reaction Al(CH3)3* → Al(CH3)2* + CH3* on Al-terminated RuAl(100) precovered with 2.5 (EtCp) per nm², in-plane cell area 1.61 nm² by rev-vdW-DF2 (remark: the barrier may be far too high, as the path may not begin at the reactant's lowest pose; the saddle has no imaginary mode on a rigid slab; the layer rearranges into a higher form than its reference, and a lower one may exist; the search may have missed a lower arrangement of the layer) => Al-C distance in the transition state (breaking bond) 2.59 Å, net Bader charge on the adsorbate in the transition state -0.28 e, zero-point correction to the forward barrier 0.03 eV
the reaction AlCpCl2* → AlCl2* + (Cp)* on Al-terminated D023-ZrAl3(110) by rev-vdW-DF2 => Al-C distance in the transition state (breaking bond) 2.40 Å, magnitude of the transition state's imaginary frequency (rigid slab) 32 cm-1, net Bader charge on the adsorbate in the transition state -1.41 e, zero-point correction to the forward barrier -0.04 eV